Task: estimate the DFT-HSE06 result for a Sr-for-In substitution (SrIn) in ordered In0.25Al0.75As in #215 (an ordered alloy, with the pure elements as reservoirs) (remark: not checked against measurements).
Answer: formation energy with Fermi level in mid gap 0.58 eV, most stable charge with Fermi level in mid gap -1 e, formation energy with Fermi level at valence band top (charge +1) 1.05 eV, formation energy with Fermi level at valence band top (charge 0) 1.17 eV and formation energy with Fermi level at valence band top (charge -1) 1.66 eV

Q: What does DFT-HSE06 give for Mg on Al's site in Al4Sb3As in P-43m (an ordered alloy, with the pure elements as reservoirs) (remark: not checked against measurements)?
A: The formation energy with Fermi level in mid gap is 0.19 eV, the most stable charge with Fermi level in mid gap is -1 e, the formation energy with Fermi level at valence band top (charge 0) is 0.67 eV and the formation energy with Fermi level at valence band top (charge -1) is 0.90 eV.

Q: What does r2SCAN with HSE06 band edges give for Mn on B's site in Al7BN8 in Cm (an ordered alloy, with the pure elements as reservoirs) (remark: not checked against measurements)?
A: The formation energy with Fermi level in mid gap is -0.13 eV and the most stable charge with Fermi level in mid gap is -1 e.

Task: estimate the DFT-HSE06 result for an interstitial Ag atom (Ag_i) in ordered InAs0.25P0.75 in #215 (an ordered alloy, with the pure elements as reservoirs) (remark: a lower state may be missing; not checked against measurements).
Answer: formation energy with Fermi level in mid gap 1.11 eV, most stable charge with Fermi level in mid gap 1 e and formation energy with Fermi level at valence band top (charge +1) 0.54 eV

Q: What does r2SCAN+rVV10 with HSE06 band edges give for substitutional Bi on the Al site in In₃AlAs₄ in P4̄3m, no. 215 (ordered compound, μi set to the pure elements) (remark: not checked against measurements)?
A: The formation energy with Fermi level in mid gap is 2.19 eV and the most stable charge with Fermi level in mid gap is 1 e.

Task: estimate the DFT-HSE06 result for an interstitial Au atom (Au_i) in ordered Hf0.5Zr0.5O2 in #65 (with the pure elements as reservoirs) (remark: a lower state may be missing; not checked against measurements).
Answer: formation energy with Fermi level in mid gap 4.86 eV, most stable charge with Fermi level in mid gap 1 e, formation energy with Fermi level at valence band top (charge +3) -1.49 eV, formation energy with Fermi level at valence band top (charge +1) 2.18 eV and formation energy with Fermi level at valence band top (charge -1) 9.86 eV

Q: What does r2SCAN with HSE06 band edges give for a F-for-P substitution (FP) in ordered Ga0.25Al0.75P in #215 (an ordered alloy, with the pure elements as reservoirs) (remark: not checked against measurements)?
A: The formation energy with Fermi level in mid gap is -1.12 eV and the most stable charge with Fermi level in mid gap is 0.00 e.

Task: estimate the DFT-HSE06 result for an interstitial F atom (F_i) in ordered Mg0.5Zn0.5O in #26 (an ordered alloy, with the pure elements as reservoirs) (remark: a lower state may be missing; not checked against measurements).
Answer: formation energy with Fermi level in mid gap -0.55 eV, most stable charge with Fermi level in mid gap -1 e and formation energy with Fermi level at valence band top (charge -1) 1.39 eV

Q: What does rev-vdW-DF2 with HSE06 band edges give for an interstitial Pt atom (Pt_i) in wurtzite indium(III) nitride in #186 (with the pure elements as reservoirs) (remark: an unsure finite-size correction; a lower state may be missing; not checked against measurements)?
A: The formation energy with Fermi level in mid gap is 3.18 eV and the most stable charge with Fermi level in mid gap is 2 e.

Task: estimate the DFT-HSE06 result for an Ag-for-Mg substitution (AgMg) in ordered Mg0.75Cd0.25Te in #215 (an ordered alloy, with the pure elements as reservoirs) (remark: not checked against measurements).
Answer: formation energy with Fermi level in mid gap 1.97 eV, most stable charge with Fermi level in mid gap -1 e, formation energy with Fermi level at valence band top (charge +1) 2.67 eV, formation energy with Fermi level at valence band top (charge 0) 2.80 eV and formation energy with Fermi level at valence band top (charge -1) 3.35 eV

Q: What does DFT-HSE06 give for a Sc-for-Ba substitution (ScBa) in tetragonal perovskite barium titanium oxide (with the pure elements as reservoirs) (remark: the perfect host is probably unstable at 0 K; a hybrid suits this metal reservoir poorly; not checked against measurements)?
A: The formation energy with Fermi level in mid gap is -1.33 eV, the most stable charge with Fermi level in mid gap is 1 e and the formation energy with Fermi level at valence band top (charge +1) is -3.00 eV.

Q: What does DFT-HSE06 give for F on Se's site in rock-salt PbSe in Fm-3m (with the pure elements as reservoirs) (remark: not checked against measurements)?
A: The formation energy with Fermi level in mid gap is -1.90 eV, the most stable charge with Fermi level in mid gap is 1 e and the formation energy with Fermi level at valence band top (charge +1) is -2.26 eV.